Simulation summary

Formula, Space group, Functional, Shear modulus [GPa], Young's modulus [GPa]
Li6TaSe4Br3, R3, r2SCAN meta-GGA, 9, 24
TmScO3, R-3, r2SCAN meta-GGA, 80, 208
PdGe2O6, P-31m, r2SCAN meta-GGA, 133, 334
ScTiCu3, I4mm, r2SCAN meta-GGA, 45, 120
Sc2VMoC4, P6_3/mmc, DFT (PBEsol), 156, 384
ordered NiSb0.5As0.5, P-6m2, r2SCAN meta-GGA, 50, 134
Li3Se4, P-1, r2SCAN+rVV10, 11, 29
rhombohedral Cr2S3, -, r2SCAN meta-GGA, 56, 134
HfSi2, Fddd, r2SCAN meta-GGA, 111, 264
Ca2AgO3, Immm, r2SCAN meta-GGA, 47, 123
BeAl2Te4, Amm2, r2SCAN+rVV10, 13, 34
MoO2F2, R32, r2SCAN meta-GGA, 9, 22
Ca3YSe3I, Pm-3m, r2SCAN+rVV10, 35, 88
ZnIn2SiN4, Pc, r2SCAN meta-GGA, 82, 211
CoO(OH), R3m, r2SCAN meta-GGA, 66, 173
LiLa2Lu5Pd4, P4/mmm, r2SCAN meta-GGA, 28, 71
NaW3O8, Pmma, r2SCAN meta-GGA, 109, 284
SnGeS2, P21/m, r2SCAN+rVV10, 16, 39
Fe2Co3, I4/mmm, r2SCAN meta-GGA, 121, 303
Mg2HfN2, P-3m1, r2SCAN+rVV10, 71, 179
NiGeS, Pmn2_1, r2SCAN+rVV10, 79, 197
C40 NbGe2, -, r2SCAN meta-GGA, 117, 280
KSiAsTe, Pca2_1, r2SCAN meta-GGA, 14, 35
RbCd7Tl3In3Sb13, R3m, r2SCAN+rVV10, 18, 46
InMoTe2Br, Pca21, r2SCAN+rVV10, 15, 38
Hf3ZnN, Cmcm, r2SCAN meta-GGA, 104, 256
RbZnBrCl2, Pnma, r2SCAN+rVV10, 6, 17
LiMoO3, Cc, r2SCAN+U, 89, 220
KCdCl3, Pnma, r2SCAN+rVV10, 13, 34
ScTe, P-6m2, r2SCAN+rVV10, 46, 113
BaCu6O4, Pbcn, r2SCAN+U, 9, 25.7
ScCoGa2Al11, P4mm, DFT (PBEsol), 51, 129